First-principles data

one-shot HSE06 on r²SCAN+rVV10 orbitals and geometries gives a freestanding (001)-oriented HfO2 thin film 4 cation layers thick, cut from the ferroelectric orthorhombic Pca2_1 phase (polar axis along c, 1×2 cell, 1 O²⁻ moved from the negative to the positive face per 52 Å² cell, face polarity as cut) (remark: not checked against measurements; the film left that phase as it relaxed, and what it became depends on the search) a slab energy in excess of the bulk crystal divided by the total area of both surfaces of 1.534 J m-2 and an energy difference E − E_m (m: bulk monoclinic P21/c phase) of 698.9 meV per cation.